Relaxed structures from a DFT study of an adlayer of atomic O on Al-terminated D023-ZrAl3(110)

They can include metastable forms and reference structures, such as a clean host or a free molecule. Learned potentials proposed many of the starting structures, and made any amorphous part.

A slab (Al66O24Zr18), relaxed in rev-vdW-DF2 with the first 48 atoms held:
108
Lattice="12.1265 0 0 -0.2084 12.1247 0 0 0 25" pbc="T T F"
Al 6.063 0 6
Al 0.993 1.01 6
Al 8.05 2.021 6
Al 2.979 3.031 6
Al 10.036 4.042 6
Al 4.966 5.052 6
Al -0.104 6.062 6
Al 6.952 7.073 6
Al 1.882 8.083 6
Al 8.938 9.094 6
Al 3.869 10.104 6
Al 10.925 11.114 6
Al 3.529 0.505 7.417
Zr 10.662 1.439 7.417
Zr 5.437 2.602 7.417
Al 0.444 3.537 7.417
Al 7.502 4.546 7.417
Zr 2.508 5.481 7.417
Zr 9.41 6.644 7.417
Al 4.416 7.579 7.417
Al 11.474 8.588 7.417
Zr 6.481 9.523 7.417
Zr 1.256 10.685 7.417
Al 8.389 11.62 7.417
Al 6.063 0 8.834
Al 0.993 1.01 8.834
Al 8.05 2.021 8.834
Al 2.979 3.031 8.834
Al 10.036 4.042 8.834
Al 4.966 5.052 8.834
Al -0.104 6.062 8.834
Al 6.952 7.073 8.834
Al 1.882 8.083 8.834
Al 8.938 9.094 8.834
Al 3.869 10.104 8.834
Al 10.925 11.114 8.834
Zr 3.451 0.581 10.25
Al 10.584 1.516 10.25
Al 5.515 2.525 10.25
Zr 0.522 3.46 10.25
Zr 7.423 4.623 10.25
Al 2.43 5.558 10.25
Al 9.488 6.567 10.25
Zr 4.495 7.502 10.25
Zr 11.396 8.665 10.25
Al 6.403 9.599 10.25
Al 1.334 10.608 10.25
Zr 8.467 11.543 10.25
Al 7.015 7.134 11.476
Al 8.02 2.009 11.594
Al 3.018 3.035 11.587
Al 10.093 4.037 11.602
Al 4.855 4.96 11.578
Al 1.766 8.117 11.605
Al 11.009 11.184 11.636
Al 12.015 6.038 11.679
Al 9.004 9.25 11.695
Al 5.787 12.102 11.677
Al 3.858 10.032 11.751
Al 1.092 1.017 11.858
Zr 10.481 1.472 13.048
Zr 5.535 2.607 12.979
Zr 6.553 9.384 13.021
Zr 9.229 6.9 13.062
Al 4.839 7.2 13.076
Al 8.184 11.681 13.091
Zr 2.45 5.525 13.195
Al 11.347 8.733 13.202
Zr 1.175 10.605 13.25
Al 7.037 5 13.389
Al 3.821 0.486 13.481
O 2.03 0.558 13.624
Al 0.293 3.534 13.605
O 3.372 7.199 14.03
O 1.976 3.766 14.164
O 9.62 11.951 14.193
Al 9.789 4.06 14.268
O 8.566 5.322 14.323
O 5.82 6.129 14.277
O 4.17 2.024 14.384
O 11.998 1.961 14.384
Al 11.837 6.164 14.489
O 10.71 7.494 14.464
Al 1.849 8.075 14.455
Al 4.035 9.857 14.505
O 7.271 10.793 14.685
O 6.528 3.732 14.812
O 4.397 11.561 14.841
O 9.257 2.544 14.899
O 11.387 4.526 14.859
O 7.859 8.061 14.865
O 5.369 8.775 14.947
Al 10.834 10.846 14.946
Al 6.271 0.023 14.954
O 2.396 9.625 15.031
Al 7.57 2.273 15.114
O 1.264 6.55 15.073
Al 1.101 0.964 15.196
O 0.278 11.46 15.245
Al 8.503 9.607 15.266
Al 3.064 2.998 15.449
Al 6.363 7.397 15.532
Al 5.508 4.955 15.815
O 3.964 4.328 16.032
O 6.874 1.098 16.145
O 9.892 9.998 16.116
O 2.081 1.845 16.256
O 6.192 6.232 16.775

A slab (Al66O31Zr18), relaxed in rev-vdW-DF2 with the first 48 atoms held:
115
Lattice="12.1265 0 0 -0.2084 12.1247 0 0 0 25" pbc="T T F"
Al 6.063 0 6
Al 0.993 1.01 6
Al 8.05 2.021 6
Al 2.979 3.031 6
Al 10.036 4.042 6
Al 4.966 5.052 6
Al -0.104 6.062 6
Al 6.952 7.073 6
Al 1.882 8.083 6
Al 8.938 9.094 6
Al 3.869 10.104 6
Al 10.925 11.114 6
Al 3.529 0.505 7.417
Zr 10.662 1.439 7.417
Zr 5.437 2.602 7.417
Al 0.444 3.537 7.417
Al 7.502 4.546 7.417
Zr 2.508 5.481 7.417
Zr 9.41 6.644 7.417
Al 4.416 7.579 7.417
Al 11.474 8.588 7.417
Zr 6.481 9.523 7.417
Zr 1.256 10.685 7.417
Al 8.389 11.62 7.417
Al 6.063 0 8.834
Al 0.993 1.01 8.834
Al 8.05 2.021 8.834
Al 2.979 3.031 8.834
Al 10.036 4.042 8.834
Al 4.966 5.052 8.834
Al -0.104 6.062 8.834
Al 6.952 7.073 8.834
Al 1.882 8.083 8.834
Al 8.938 9.094 8.834
Al 3.869 10.104 8.834
Al 10.925 11.114 8.834
Zr 3.451 0.581 10.25
Al 10.584 1.516 10.25
Al 5.515 2.525 10.25
Zr 0.522 3.46 10.25
Zr 7.423 4.623 10.25
Al 2.43 5.558 10.25
Al 9.488 6.567 10.25
Zr 4.495 7.502 10.25
Zr 11.396 8.665 10.25
Al 6.403 9.599 10.25
Al 1.334 10.608 10.25
Zr 8.467 11.543 10.25
Al 8.069 2.075 11.443
Al 10.077 4.107 11.466
Al 7.029 7.165 11.529
Al 1.878 8.109 11.497
Al 5.728 12.045 11.502
Al 0.902 0.97 11.641
Al -0.026 6.071 11.643
Al 8.992 9.208 11.631
Al 4.838 4.934 11.666
Al 3.842 10.043 11.698
Al 2.941 2.976 11.831
Al 10.975 11.082 11.846
Zr 10.371 1.635 13.135
Zr 5.709 2.434 13.065
Zr 9.354 6.881 13.104
Zr 6.611 9.57 13.051
Al 8.013 -0.001 13.202
Al 0.37 3.497 13.152
O 10.556 3.785 13.23
Zr 1.368 10.578 13.205
Al 7.096 4.986 13.288
Al 4.955 7.336 13.313
O 0.491 5.357 13.446
Zr 2.634 5.51 13.546
O 2.181 3.354 13.588
O 8.8 8.9 13.58
O 3.617 10.406 13.711
O 11.361 10.52 13.7
O 3.363 7.329 14.137
O 9.551 0.059 14.204
O -0.018 2.081 14.245
O 8.61 5.297 14.225
O 5.985 6.09 14.344
O 6.909 0.948 14.351
O 2.063 0.007 14.543
Al 3.836 0.036 14.475
O 4.26 1.744 14.482
O 10.925 7.313 14.546
O 1.024 9.048 14.73
Al 11.395 8.979 14.694
O 5.586 8.557 14.805
Al 9.804 4.133 14.877
O 9.148 2.564 15.103
Al 3.06 2.905 15.13
O 6.433 3.522 15.099
Al 12.001 5.978 15.105
O 7.341 10.565 15.107
O 3.738 4.532 15.204
Al 10.561 11.415 15.204
Al 4.303 9.7 15.343
Al 8.539 9.27 15.374
Al 0.91 1.14 15.5
Al 2.24 7.93 15.459
Al 7.539 2.186 15.621
O 1.472 6.388 15.604
Al 5.392 4.871 15.661
O 4.74 11.397 15.714
O 11.039 4.792 15.827
O 10.181 9.775 15.801
Al 6.43 11.936 15.804
Al 6.422 7.228 15.854
O 7.978 7.854 16.102
O 11.847 0.118 16.177
O 2.029 2.196 16.26
O 3.253 8.92 16.412
O 7.196 1.033 16.872
O 5.738 6.027 16.877

A slab (Al66O31Zr18), relaxed in rev-vdW-DF2 with the first 48 atoms held:
115
Lattice="12.1265 0 0 -0.2084 12.1247 0 0 0 25" pbc="T T F"
Al 6.063 0 6
Al 0.993 1.01 6
Al 8.05 2.021 6
Al 2.979 3.031 6
Al 10.036 4.042 6
Al 4.966 5.052 6
Al -0.104 6.062 6
Al 6.952 7.073 6
Al 1.882 8.083 6
Al 8.938 9.094 6
Al 3.869 10.104 6
Al 10.925 11.114 6
Al 3.529 0.505 7.417
Zr 10.662 1.439 7.417
Zr 5.437 2.602 7.417
Al 0.444 3.537 7.417
Al 7.502 4.546 7.417
Zr 2.508 5.481 7.417
Zr 9.41 6.644 7.417
Al 4.416 7.579 7.417
Al 11.474 8.588 7.417
Zr 6.481 9.523 7.417
Zr 1.256 10.685 7.417
Al 8.389 11.62 7.417
Al 6.063 0 8.834
Al 0.993 1.01 8.834
Al 8.05 2.021 8.834
Al 2.979 3.031 8.834
Al 10.036 4.042 8.834
Al 4.966 5.052 8.834
Al -0.104 6.062 8.834
Al 6.952 7.073 8.834
Al 1.882 8.083 8.834
Al 8.938 9.094 8.834
Al 3.869 10.104 8.834
Al 10.925 11.114 8.834
Zr 3.451 0.581 10.25
Al 10.584 1.516 10.25
Al 5.515 2.525 10.25
Zr 0.522 3.46 10.25
Zr 7.423 4.623 10.25
Al 2.43 5.558 10.25
Al 9.488 6.567 10.25
Zr 4.495 7.502 10.25
Zr 11.396 8.665 10.25
Al 6.403 9.599 10.25
Al 1.334 10.608 10.25
Zr 8.467 11.543 10.25
Al 8.083 2.047 11.511
Al 10.065 4.083 11.489
Al 7.094 7.225 11.515
Al 5.783 12.054 11.488
Al 0.937 1.006 11.612
Al 4.835 4.864 11.621
Al -0.038 6.016 11.596
Al 1.81 8.141 11.633
Al 10.999 11.178 11.573
Al 3.88 10.085 11.664
Al 2.937 2.938 11.849
Al 8.984 9.276 11.754
Zr 5.641 2.387 13.019
Zr 6.41 9.54 12.966
Al 4.948 7.197 13.082
Zr 10.511 1.457 13.207
Al 0.386 3.444 13.188
O 10.584 3.667 13.2
Al 7.111 4.785 13.278
Zr 1.355 10.811 13.289
Al 7.957 11.91 13.336
O 0.507 5.302 13.356
Zr 9.148 6.977 13.385
Zr 2.676 5.413 13.519
O 1.272 8.586 13.486
Al 11.436 8.829 13.451
O 9.539 9.158 13.579
O 2.202 3.306 13.653
O 3.557 10.57 13.661
O 3.506 7.201 14.102
O 8.603 5.172 14.216
O 6.007 6.059 14.205
O 9.586 12.002 14.236
O 6.971 0.917 14.261
O 11.035 7.303 14.323
O -0.017 2.127 14.376
O 11.827 10.323 14.414
Al 3.821 0.102 14.571
O 4.324 1.769 14.607
O 2.052 0.146 14.656
Al 9.853 4.042 14.836
O 7.353 10.619 14.768
O 5.554 8.66 14.924
O 6.496 3.548 14.98
Al 11.999 5.981 14.997
Al 2.143 7.939 15.002
O 9.192 2.48 15.098
Al 3.099 2.925 15.214
O 3.805 4.54 15.233
O 8.125 7.765 15.23
Al 8.695 9.431 15.196
Al 4.188 9.725 15.268
O 1.48 6.412 15.43
Al 7.556 2.158 15.542
Al 5.471 4.908 15.608
Al 6.491 7.261 15.576
Al 10.726 11.241 15.583
Al 0.893 1.246 15.685
O 4.747 11.366 15.72
Al 6.433 11.916 15.713
O 11.035 4.826 15.763
O 2.753 9.182 15.985
O 11.865 0.25 16.414
O 2.058 2.3 16.38
O 9.714 10.09 16.352
O 5.979 6.104 16.743
O 7.153 1.02 16.79

A slab (Al66O31Zr18), relaxed in rev-vdW-DF2 with the first 48 atoms held:
115
Lattice="12.1265 0 0 -0.2084 12.1247 0 0 0 25" pbc="T T F"
Al 6.063 0 6
Al 0.993 1.01 6
Al 8.05 2.021 6
Al 2.979 3.031 6
Al 10.036 4.042 6
Al 4.966 5.052 6
Al -0.104 6.062 6
Al 6.952 7.073 6
Al 1.882 8.083 6
Al 8.938 9.094 6
Al 3.869 10.104 6
Al 10.925 11.114 6
Al 3.529 0.505 7.417
Zr 10.662 1.439 7.417
Zr 5.437 2.602 7.417
Al 0.444 3.537 7.417
Al 7.502 4.546 7.417
Zr 2.508 5.481 7.417
Zr 9.41 6.644 7.417
Al 4.416 7.579 7.417
Al 11.474 8.588 7.417
Zr 6.481 9.523 7.417
Zr 1.256 10.685 7.417
Al 8.389 11.62 7.417
Al 6.063 0 8.834
Al 0.993 1.01 8.834
Al 8.05 2.021 8.834
Al 2.979 3.031 8.834
Al 10.036 4.042 8.834
Al 4.966 5.052 8.834
Al -0.104 6.062 8.834
Al 6.952 7.073 8.834
Al 1.882 8.083 8.834
Al 8.938 9.094 8.834
Al 3.869 10.104 8.834
Al 10.925 11.114 8.834
Zr 3.451 0.581 10.25
Al 10.584 1.516 10.25
Al 5.515 2.525 10.25
Zr 0.522 3.46 10.25
Zr 7.423 4.623 10.25
Al 2.43 5.558 10.25
Al 9.488 6.567 10.25
Zr 4.495 7.502 10.25
Zr 11.396 8.665 10.25
Al 6.403 9.599 10.25
Al 1.334 10.608 10.25
Zr 8.467 11.543 10.25
Al 8.095 2.035 11.515
Al 7.092 7.224 11.521
Al 5.737 12.049 11.498
Al 10.107 4.04 11.556
Al 4.829 4.878 11.61
Al -0.093 6.024 11.59
Al 1.82 8.09 11.591
Al 3.849 10.041 11.582
Al 11.013 11.193 11.596
Al 0.915 1.058 11.778
Al 2.949 2.988 11.795
Al 8.968 9.277 11.763
Al 0.422 3.527 12.971
Zr 6.351 9.518 12.977
Zr 5.673 2.391 13.052
Al 4.952 7.162 13.113
Al 7.122 4.841 13.188
Zr 1.396 10.627 13.202
Al 7.827 11.868 13.242
O 10.669 3.553 13.339
Zr 9.167 6.937 13.33
O 0.505 5.348 13.36
Al 11.427 8.733 13.44
Zr 10.469 1.39 13.549
Zr 2.674 5.433 13.523
O 1.262 8.457 13.478
O 3.649 10.402 13.536
O 0.409 1.768 13.586
O 2.231 3.38 13.62
O 9.526 9.112 13.578
O 3.513 7.185 14.146
O 8.599 5.128 14.197
O 6.01 6.008 14.221
O 9.381 11.828 14.169
Al 3.947 0.058 14.267
O 6.971 0.885 14.286
O 11.009 7.263 14.394
O 11.843 10.228 14.4
O 4.296 1.758 14.576
O 1.967 12.082 14.564
O 7.284 10.514 14.801
Al 9.819 4.05 14.883
O 5.527 8.59 14.931
Al 11.994 5.944 15.03
Al 2.13 7.896 15.033
O 9.2 2.436 15.136
O 6.482 3.457 15.091
Al 1.002 1.138 15.246
Al 3.099 2.927 15.174
Al 8.661 9.373 15.203
Al 4.171 9.691 15.235
O 3.811 4.525 15.268
O 8.132 7.705 15.251
Al 10.635 11.154 15.368
O 1.476 6.374 15.483
O 11.518 0.608 15.57
Al 7.541 2.086 15.593
Al 5.492 4.855 15.63
Al 6.498 7.213 15.587
O 4.73 11.349 15.59
Al 6.423 11.841 15.704
O 11.046 4.767 15.804
O 2.71 9.202 15.95
O 1.887 2.265 16.159
O 9.727 10.076 16.324
O 7.183 0.905 16.813
O 5.994 6.06 16.761

A slab (Al66O32Zr18), relaxed in rev-vdW-DF2 with the first 48 atoms held:
116
Lattice="12.1265 0 0 -0.2084 12.1247 0 0 0 25" pbc="T T F"
Al 6.063 0 6
Al 0.993 1.01 6
Al 8.05 2.021 6
Al 2.979 3.031 6
Al 10.036 4.042 6
Al 4.966 5.052 6
Al -0.104 6.062 6
Al 6.952 7.073 6
Al 1.882 8.083 6
Al 8.938 9.094 6
Al 3.869 10.104 6
Al 10.925 11.114 6
Al 3.529 0.505 7.417
Zr 10.662 1.439 7.417
Zr 5.437 2.602 7.417
Al 0.444 3.537 7.417
Al 7.502 4.546 7.417
Zr 2.508 5.481 7.417
Zr 9.41 6.644 7.417
Al 4.416 7.579 7.417
Al 11.474 8.588 7.417
Zr 6.481 9.523 7.417
Zr 1.256 10.685 7.417
Al 8.389 11.62 7.417
Al 6.063 0 8.834
Al 0.993 1.01 8.834
Al 8.05 2.021 8.834
Al 2.979 3.031 8.834
Al 10.036 4.042 8.834
Al 4.966 5.052 8.834
Al -0.104 6.062 8.834
Al 6.952 7.073 8.834
Al 1.882 8.083 8.834
Al 8.938 9.094 8.834
Al 3.869 10.104 8.834
Al 10.925 11.114 8.834
Zr 3.451 0.581 10.25
Al 10.584 1.516 10.25
Al 5.515 2.525 10.25
Zr 0.522 3.46 10.25
Zr 7.423 4.623 10.25
Al 2.43 5.558 10.25
Al 9.488 6.567 10.25
Zr 4.495 7.502 10.25
Zr 11.396 8.665 10.25
Al 6.403 9.599 10.25
Al 1.334 10.608 10.25
Zr 8.467 11.543 10.25
Al 8.053 2.048 11.425
Al 10.112 4.107 11.533
Al 5.702 12.018 11.494
Al -0.064 6.057 11.578
Al 7.048 7.199 11.588
Al 1.886 8.002 11.594
Al 4.797 4.948 11.669
Al 8.973 9.198 11.736
Al 3.807 9.993 11.651
Al 0.863 1.054 11.82
Al 2.961 3.046 11.778
Al 10.991 11.112 11.793
O 1.399 6.519 12.631
Zr 5.738 2.405 13.045
Zr 6.377 9.554 12.985
Zr 9.449 6.75 13.113
Zr 10.204 1.685 13.224
Al 0.415 3.508 13.156
Al 7.031 4.996 13.23
Zr 1.357 10.499 13.156
Al 7.784 11.974 13.201
Al 4.752 7.258 13.339
O 10.548 3.752 13.376
O 2.325 3.44 13.506
O 9.367 8.851 13.588
O 3.609 10.306 13.65
O 11.366 10.642 13.64
O 0.211 1.752 13.74
O 9.502 0.026 14.218
O 8.52 5.239 14.201
Zr 2.311 5.534 14.235
O 6.913 0.881 14.324
O 5.885 6.022 14.328
Al 3.686 12.082 14.328
O 4.283 1.672 14.439
O 0.467 4.743 14.445
O 3.255 7.339 14.379
Al 11.178 8.909 14.409
O 1.915 12.023 14.51
O 10.96 7.141 14.579
O 0.844 9.018 14.602
O 5.503 8.509 14.816
O 7.359 10.482 14.928
Al 9.682 4.151 15.003
O 9.127 2.51 15.099
Al 3.11 2.829 15.066
O 6.414 3.423 15.184
Al 10.572 11.391 15.174
Al 0.957 1.044 15.326
Al 8.603 9.234 15.254
Al 4.217 9.642 15.33
O 3.731 4.437 15.452
Al 7.518 2.079 15.635
Al 11.794 5.89 15.563
Al 2.022 8.101 15.56
O 4.766 11.321 15.611
Al 5.425 4.803 15.729
Al 6.45 11.823 15.732
Al 6.428 7.185 15.757
O 10.206 9.771 15.777
O 1.286 6.556 15.921
O 8.008 7.787 15.873
O 11.765 0.277 16.069
O 1.931 2.207 16.094
O 10.567 4.916 16.236
O 3.046 9.135 16.44
O 7.242 0.864 16.846
O 5.823 6.02 16.87

A slab (Al66O32Zr18), relaxed in rev-vdW-DF2 with the first 48 atoms held:
116
Lattice="12.1265 0 0 -0.2084 12.1247 0 0 0 25" pbc="T T F"
Al 6.063 0 6
Al 0.993 1.01 6
Al 8.05 2.021 6
Al 2.979 3.031 6
Al 10.036 4.042 6
Al 4.966 5.052 6
Al -0.104 6.062 6
Al 6.952 7.073 6
Al 1.882 8.083 6
Al 8.938 9.094 6
Al 3.869 10.104 6
Al 10.925 11.114 6
Al 3.529 0.505 7.417
Zr 10.662 1.439 7.417
Zr 5.437 2.602 7.417
Al 0.444 3.537 7.417
Al 7.502 4.546 7.417
Zr 2.508 5.481 7.417
Zr 9.41 6.644 7.417
Al 4.416 7.579 7.417
Al 11.474 8.588 7.417
Zr 6.481 9.523 7.417
Zr 1.256 10.685 7.417
Al 8.389 11.62 7.417
Al 6.063 0 8.834
Al 0.993 1.01 8.834
Al 8.05 2.021 8.834
Al 2.979 3.031 8.834
Al 10.036 4.042 8.834
Al 4.966 5.052 8.834
Al -0.104 6.062 8.834
Al 6.952 7.073 8.834
Al 1.882 8.083 8.834
Al 8.938 9.094 8.834
Al 3.869 10.104 8.834
Al 10.925 11.114 8.834
Zr 3.451 0.581 10.25
Al 10.584 1.516 10.25
Al 5.515 2.525 10.25
Zr 0.522 3.46 10.25
Zr 7.423 4.623 10.25
Al 2.43 5.558 10.25
Al 9.488 6.567 10.25
Zr 4.495 7.502 10.25
Zr 11.396 8.665 10.25
Al 6.403 9.599 10.25
Al 1.334 10.608 10.25
Zr 8.467 11.543 10.25
Al -0.046 5.917 11.443
Al 8.097 2.08 11.501
Al 6.969 7.151 11.543
Al 1.957 8.007 11.498
Al 5.703 12.014 11.457
Al 10.078 4.025 11.603
Al 4.776 4.925 11.632
Al 8.984 9.213 11.637
Al 0.919 1.098 11.718
Al 3.833 10.046 11.665
Al 10.962 11.134 11.727
Al 2.956 3.038 11.784
O 1.102 6.716 12.753
Zr 5.667 2.344 13.051
Al 0.379 3.5 13.091
Zr 6.528 9.504 13.091
Zr 1.322 10.574 13.113
Al 7.875 0.003 13.155
Al 6.975 4.897 13.166
Al 11.94 8.023 13.204
Zr 9.076 6.983 13.336
Al 4.717 7.241 13.287
O 10.532 3.568 13.42
O 2.317 3.433 13.518
O 8.761 9.109 13.494
O 11.383 11.067 13.534
Zr 10.343 1.443 13.629
O 0.345 1.71 13.572
O 3.646 10.341 13.669
O 8.441 5.157 14.154
Zr 2.28 5.481 14.236
O 5.791 5.928 14.269
O 3.201 7.285 14.304
O 9.046 11.985 14.291
O 6.777 0.83 14.398
O 0.427 4.71 14.413
O 10.93 7.084 14.358
O 0.857 8.964 14.359
O 4.177 1.621 14.469
Al 3.592 12.038 14.515
O 1.822 11.91 14.672
O 5.448 8.411 14.79
Al 9.612 4.108 14.961
Al 3.038 2.804 15.098
Al 10.474 11.202 15.102
Al 0.872 1.039 15.239
O 9.045 2.467 15.161
O 6.315 3.372 15.198
O 7.12 10.309 15.247
Al 8.564 9.274 15.329
O 8.101 7.583 15.4
Al 4.233 9.607 15.357
O 3.648 4.422 15.515
Al 11.709 5.895 15.472
Al 1.965 8.102 15.454
O 11.361 0.606 15.603
Al 6.456 7.091 15.605
Al 7.417 2.046 15.677
Al 5.37 4.773 15.723
O 1.203 6.57 15.83
O 4.659 11.298 15.768
Al 6.369 11.785 15.854
O 10.004 9.858 16.017
O 1.81 2.179 16.081
O 10.478 4.949 16.166
O 2.978 9.096 16.375
O 5.895 6.002 16.811
O 7.126 0.886 16.924

A slab (Al66O32Zr18), relaxed in rev-vdW-DF2 with the first 48 atoms held:
116
Lattice="12.1265 0 0 -0.2084 12.1247 0 0 0 25" pbc="T T F"
Al 6.063 0 6
Al 0.993 1.01 6
Al 8.05 2.021 6
Al 2.979 3.031 6
Al 10.036 4.042 6
Al 4.966 5.052 6
Al -0.104 6.062 6
Al 6.952 7.073 6
Al 1.882 8.083 6
Al 8.938 9.094 6
Al 3.869 10.104 6
Al 10.925 11.114 6
Al 3.529 0.505 7.417
Zr 10.662 1.439 7.417
Zr 5.437 2.602 7.417
Al 0.444 3.537 7.417
Al 7.502 4.546 7.417
Zr 2.508 5.481 7.417
Zr 9.41 6.644 7.417
Al 4.416 7.579 7.417
Al 11.474 8.588 7.417
Zr 6.481 9.523 7.417
Zr 1.256 10.685 7.417
Al 8.389 11.62 7.417
Al 6.063 0 8.834
Al 0.993 1.01 8.834
Al 8.05 2.021 8.834
Al 2.979 3.031 8.834
Al 10.036 4.042 8.834
Al 4.966 5.052 8.834
Al -0.104 6.062 8.834
Al 6.952 7.073 8.834
Al 1.882 8.083 8.834
Al 8.938 9.094 8.834
Al 3.869 10.104 8.834
Al 10.925 11.114 8.834
Zr 3.451 0.581 10.25
Al 10.584 1.516 10.25
Al 5.515 2.525 10.25
Zr 0.522 3.46 10.25
Zr 7.423 4.623 10.25
Al 2.43 5.558 10.25
Al 9.488 6.567 10.25
Zr 4.495 7.502 10.25
Zr 11.396 8.665 10.25
Al 6.403 9.599 10.25
Al 1.334 10.608 10.25
Zr 8.467 11.543 10.25
Al 8.109 2.094 11.496
Al -0.041 6.023 11.503
Al 6.968 7.159 11.539
Al 5.712 12.035 11.45
Al 10.092 4.081 11.591
Al 4.775 4.927 11.624
Al 1.94 8.026 11.571
Al 8.973 9.209 11.64
Al 3.853 10.031 11.638
Al 0.87 1.073 11.783
Al 2.944 3.047 11.794
Al 10.981 11.145 11.783
O 1.307 6.614 12.656
Al 7.89 0.022 13.142
Zr 5.689 2.357 13.053
Al 0.376 3.578 13.073
Zr 6.511 9.528 13.093
Zr 1.451 10.627 13.076
Al 6.955 4.904 13.166
Zr 9.052 6.985 13.349
Al 4.755 7.242 13.298
Al 11.693 8.521 13.267
O 10.495 3.619 13.406
O 2.314 3.491 13.527
O 8.721 9.111 13.517
O 11.32 10.398 13.538
O 0.345 1.835 13.627
Zr 10.359 1.518 13.673
O 3.792 10.402 13.684
O 8.419 5.165 14.15
Zr 2.268 5.531 14.237
O 9.123 11.955 14.192
O 5.8 5.934 14.284
O 3.279 7.274 14.345
O 10.927 7.289 14.33
O 1.047 8.953 14.251
O 6.836 0.853 14.422
O 0.379 4.815 14.362
O 4.206 1.672 14.482
Al 3.671 12.08 14.534
O 1.895 11.953 14.642
O 5.49 8.429 14.818
Al 9.621 4.168 14.965
Al 10.476 11.071 15.014
Al 3.043 2.843 15.101
Al 0.926 1.052 15.201
O 9.109 2.503 15.229
O 6.35 3.395 15.201
O 7.117 10.344 15.263
O 11.44 0.458 15.418
Al 11.699 6.048 15.399
O 8.101 7.565 15.424
Al 2.05 8.126 15.436
Al 8.52 9.261 15.363
Al 4.308 9.658 15.391
O 3.659 4.44 15.53
Al 6.454 7.085 15.629
Al 7.455 2.085 15.697
Al 5.374 4.775 15.736
O 1.206 6.638 15.82
O 4.693 11.359 15.831
Al 6.408 11.827 15.891
O 1.822 2.19 16.086
O 10.467 5.106 16.106
O 9.942 9.862 16.07
O 3.031 9.136 16.376
O 5.901 5.995 16.833
O 7.176 0.931 16.95
